Simulation summary

| Compound | Symmetry | Theory | Volume [Å³/atom] |
|---|---|---|---|
| WMo | R-3m | GGA-PBE | 16.4 |